First-principles data

A (111) thin film of LiZn (about 11 Å thick, with Au for the outermost Li) was studied in GGA-PBE, where its WF equals 4.35 eV.
The neutral magnesium self-interstitial in MgZn2Se3 [P3m1] (24-atom cell, from the pure elements) was studied in r²SCAN, where its energy of formation equals 1.87 eV.
A (010) slab of ordered Cd0.5Zn0.5S0.5Se0.5 [Pmc21] (21.1 Å film) was studied in DFT-LDA, where its CBM depth below vacuum equals 4.63 eV.
Zn2LaCAs [P4mm] was studied in MACE-MPA-0 (machine-learned potential), where its mean atomic volume equals 19.2 Å3/atom.